Computed values

- Zr₃Ga₅ (space group Pmmm, no. 47), with the lattice vectors of Ti₃Ga₅: DFT-PBEsol DOS near EF (about ±0.2 eV) 0.384 states/eV per atom
- HfPo (space group P6₃/mmc, no. 194): DFT-r2SCAN DOS near EF (about ±0.2 eV) 0.319 states/eV per atom
- Ta2Zn (space group Fmmm), +2% uniaxial strain along [010]: DFT-r2SCAN DOS near EF (about ±0.2 eV) 0.699 states/eV per atom, average Fermi velocity 4.618 10⁵ m/s, strain energy 3.574 meV/atom, uniaxial stress (+ tensile, − compressive) 3.267 GPa
- Ni3Rh5 (space group P4/mmm): DFT (LDA) DOS near EF (about ±0.2 eV) 1.698 states/eV per atom
- V₂Pt₃ (space group Cmcm, no. 63): DFT-PBEsol DOS near EF (about ±0.2 eV) 0.986 states/eV per atom, Voigt–Reuss–Hill shear modulus 115.3 GPa, Hill-averaged Young's modulus 302.0 GPa, Poisson's ratio (Voigt–Reuss–Hill average) 0.310, polycrystalline longitudinal elastic wave velocity vl 5.078 km s⁻¹, polycrystalline transverse sound velocity 2.666 km s⁻¹
- FeCo3N (space group Pm-3m), +2.4% uniaxial strain along [110]: LDA (VWN) DOS near EF (about ±0.2 eV) 0.865 states/eV per atom, spin polarization near the Fermi level -65.95 %, maximum site-projected spin moment 3.019 μB
- Co4Pt5 (space group I4/mmm): SOGGA11 DOS near EF (about ±0.2 eV) 1.031 states/eV per atom, spin polarization near the Fermi level -40.66 %, maximum site-projected spin moment 1.831 μB
- YbHg₂P₂ (space group P3̄m1, no. 164): DFT-HSE06 (remark: doubtful) DOS near EF (about ±0.2 eV) 0.027 states/eV per atom
- Ta₃CrAl₂C₂ (space group P3m1, no. 156), (0001)-plane biaxial strain: +3%, cell clamped out of plane: HISS DOS near EF (about ±0.2 eV) 0.241 states/eV per atom, strain energy 28.91 meV/atom, average in-plane stress (σxx + σyy)/2 (tensile > 0) 10.34 GPa
- NbIr₂Co (space group Cmcm, no. 63): rMS-RPBEl DOS near EF (about ±0.2 eV) 0.510 states/eV per atom
- V₃Ru₂ (space group P4/mmm, no. 123), -2% equibiaxial strain in (110): DFT-PBEsol DOS near EF (about ±0.2 eV) 1.053 states/eV per atom, average in-plane stress (σxx + σyy)/2 (tensile > 0) -9.087 GPa
- Pt3Al (space group Pm-3m), -1.6% biaxial strain in the (110) plane: PBEsol+SOC DOS near EF (about ±0.2 eV) 0.642 states/eV per atom, average Fermi velocity 3.600 10⁵ m/s
- Hf2ZrSe3Te3 (space group P3m1), on the lattice of Hf2TiSe3Te3: rev-vdW-DF2 DOS near EF (about ±0.2 eV) 0.277 states/eV per atom
- BaCd₂Pd (space group Cmcm, no. 63): DFT (LDA) (remark: doubtful: the k-mesh, or the interpolation on it, may be too coarse) DOS near EF (about ±0.2 eV) 0.476 states/eV per atom
- Zr₂PtNi (space group P2₁/m, no. 11): DFT-PBEsol DOS near EF (about ±0.2 eV) 0.608 states/eV per atom
- CoPt3Ni2V3 (space group Imm2): DFT-PBEsol DOS near EF (about ±0.2 eV) 1.450 states/eV per atom